Task: estimate the r²SCAN result for TaRhGa<sub>2</sub> [P4/mmm, no. 123].
Answer: shear modulus 75.8 GPa, Young's modulus 201 GPa, Poisson ratio 0.32, density 11.8 g/cm³, hydrostatic bulk modulus 190 GPa and universal anisotropy index 0.87